crystal, space group, system, functional, total magnetic moment per atom [μB per atom]
SbVS4, -, freestanding sheet, LDA, 0.00
ZnFeO2, #123, -, PBEsol, 0.73